{"compound": "diamminenickel(II) chloride", "space_group": "C2/m, No. 12", "method": "r²SCAN+U+rVV10", "net moment [μB/atom]": 0.00}
{"compound": "WFePt4", "space_group": "P4/mmm, No. 123", "method": "DFT-r2SCAN", "net moment [μB/atom]": 0.00}